Computed values

We ran DFT (LDA) on Bi8Se3S (P3m1) and found that its E_form is -0.19 eV atom⁻¹.
We ran PBE+D3(BJ) on In2TeSe (R3m) and found that its E_form is -0.37 eV atom⁻¹.
When CaScFe4 (F-43m) is calculated with MACE-MPA-0 (machine-learned potential), the E_form is 0.05 eV atom⁻¹.
When PdNiSi2 (Pmc2_1) is calculated with RPBE (remark: doubtful: it includes the strain energy of another functional's geometry), the E_form is -0.45 eV atom⁻¹.
When Ba3SrSn2O8 (Amm2) is calculated with DFT (PBEsol), the E_form is -2.49 eV atom⁻¹.
We ran MACE-MPA-0 (machine-learned potential) on HfTaC2 (P2/m) and found that its E_form is -0.89 eV atom⁻¹.
When HfNbTi2Si4 (Pmmm) is calculated with PET-MAD-S 1.6 (machine-learned potential), the E_form is -0.44 eV atom⁻¹.
We ran PET-OMat-S (machine-learned potential) on CdCrTe2 (R3m) and found that its E_form is -0.14 eV atom⁻¹.
We ran revPBE on CoNiSi (P63/mmc) and found that its E_form is -0.41 eV atom⁻¹.
We ran DFT (r2SCAN) on Cs4BiSbCl12 (P-3m1) (remark: doubtful: it includes the strain energy of another functional's geometry) and found that its E_form is -1.61 eV atom⁻¹.
When Cu2SnAg (P-6m2) is calculated with PET-OMat-S (machine-learned potential), the E_form is 0.16 eV atom⁻¹.
We ran DFT (PBE) on ZnCu3S4 (P4mm) (remark: doubtful: it includes the strain energy of another functional's geometry) and found that its E_form is -0.06 eV atom⁻¹.
We ran SevenNet-0 (machine-learned potential) on BaPbZrHfO6 (P4mm) and found that its E_form is -2.92 eV atom⁻¹.
We ran DFT (PBEsol) on ZnPbSSe (R3m) and found that its E_form is -0.46 eV atom⁻¹.
We ran r²SCAN+SOC on Lu4IrCuZn2 (R-3m) (remark: doubtful: it includes the strain energy of another functional's geometry) and found that its E_form is -0.56 eV atom⁻¹.
We ran DFT (PBEsol) on Co3CdN (Pm-3m) and found that its E_form is -0.04 eV atom⁻¹.